First-principles data

gold (Au)
functional: DFT (PBEsol)
elastic shear modulus: 24 GPa
E: 68 GPa
observed: shear modulus 28 GPa (fcc, 293 K), Young's modulus 78 GPa (isotropic)

monoclinic As2Se3 (P21/c)
functional: r²SCAN+D4
elastic shear modulus: 12 GPa
E: 30 GPa
observed: As2Se3 (amorphous): shear modulus 8 GPa; As2Se3 (amorphous, glass): Young's modulus 18.3 GPa

dititanium carbide (Ti₂C) (Fd3̄m)
functional: r²SCAN+rVV10
elastic shear modulus: 82 GPa
E: 208 GPa

ErBiTe₃ (erbium bismuth telluride) (R3m)
functional: r²SCAN+rVV10
elastic shear modulus: 20 GPa
E: 49 GPa

Ba3Sn4Bi (Cmcm)
functional: r²SCAN+rVV10
elastic shear modulus: 22 GPa
E: 54 GPa

Li₂Pd₅Si (lithium palladium silicide) (Pbam)
functional: r2SCAN meta-GGA
elastic shear modulus: 55 GPa
E: 145 GPa

GdThTe₆ (gadolinium thorium telluride) (Amm2)
functional: r²SCAN+rVV10
elastic shear modulus: 23 GPa
E: 59 GPa

NiPdPtGe (nickel palladium platinum germanide) (Fmmm)
functional: r2SCAN meta-GGA
elastic shear modulus: 61 GPa
E: 167 GPa

perovskite barium hafnium sulfide
functional: r²SCAN+rVV10
elastic shear modulus: 39 GPa
E: 102 GPa

intermetallic ErHgIn₂ (Cmcm)
functional: r²SCAN+rVV10
elastic shear modulus: 27 GPa
E: 71 GPa

AuTh₄Se₃ (gold thorium selenide) (I4/mmm)
functional: r²SCAN+rVV10
elastic shear modulus: 42 GPa
E: 111 GPa

Rh3Cu2Sb (P-3m1)
functional: r2SCAN meta-GGA
elastic shear modulus: 61 GPa
E: 165 GPa

Hg₁₆Cd₁₅PdO₁₆Se₁₆ (P1)
functional: r2SCAN meta-GGA
elastic shear modulus: 13 GPa
E: 37 GPa

AgAlCr4Se8 (F-43m)
functional: r2SCAN meta-GGA
elastic shear modulus: 31 GPa
E: 81 GPa

Ti2MoGe2 (P4/mbm)
functional: r2SCAN meta-GGA
elastic shear modulus: 87 GPa
E: 223 GPa

Ga2TeS2 (I41md)
functional: r2SCAN meta-GGA
elastic shear modulus: 22 GPa
E: 54 GPa

Lu₈Y₇TiO₁₈(O₂)₇ (P1)
functional: r2SCAN meta-GGA
elastic shear modulus: 61 GPa
E: 163 GPa

ZrTi2N (Cmmm)
functional: r2SCAN meta-GGA
elastic shear modulus: 96 GPa
E: 238 GPa

intermetallic TaAl₂ (I4₁/amd)
functional: r2SCAN meta-GGA
elastic shear modulus: 90 GPa
E: 224 GPa

MnFeCo2 (P4/mmm)
functional: r2SCAN meta-GGA
elastic shear modulus: 125 GPa
E: 311 GPa

Al2SeS2 (I41md)
functional: r²SCAN+rVV10
elastic shear modulus: 23 GPa
E: 57 GPa

Bi₁₄Mo₅O₃₆ (bismuth molybdenum oxide) (C2)
functional: r2SCAN meta-GGA
elastic shear modulus: 33 GPa
E: 87 GPa

Ag₂InAlTe₄ (silver indium aluminum telluride) (I4̄)
functional: r²SCAN+rVV10
elastic shear modulus: 15 GPa
E: 41 GPa

intermetallic LaRhZn (Pnma)
functional: r2SCAN meta-GGA
elastic shear modulus: 27 GPa
E: 74 GPa

LiPt₂Ge (lithium platinum germanide) (Cmcm)
functional: r2SCAN meta-GGA
elastic shear modulus: 49 GPa
E: 131 GPa

La2Zn17 (R-3m)
functional: r2SCAN meta-GGA
elastic shear modulus: 61 GPa
E: 148 GPa

intermetallic YZnSn₂ (P4/nmm)
functional: r²SCAN+rVV10
elastic shear modulus: 38 GPa
E: 97 GPa

Sc₃CdC₂ (scandium cadmium carbide) (P6₃/mmc)
functional: r2SCAN meta-GGA
elastic shear modulus: 28 GPa
E: 74 GPa

La3B2N3 (P2/m)
functional: r2SCAN meta-GGA
elastic shear modulus: 69 GPa
E: 170 GPa

TiTe5 (Cmcm)
functional: r²SCAN+D3
elastic shear modulus: 12 GPa
E: 30 GPa

intermetallic Lu₃Tl (P6₃/mmc)
functional: r2SCAN meta-GGA
elastic shear modulus: 33 GPa
E: 84 GPa

intermetallic Li₆CdPb (R3̄m)
functional: r²SCAN+rVV10
elastic shear modulus: 17 GPa
E: 41 GPa